formula; case; method; remark; Hirshfeld-partitioned spin magnetization on Ca [Bohr magnetons]; total magnetization [Bohr magnetons]
one Ca adatom on free-standing monolayer 1H-MoS2 with a 21.8° pentagon-heptagon tilt boundary containing S-S bonds; at its adsorption site; r²SCAN+rVV10; the spin state depends on the k-mesh; 0.00; 2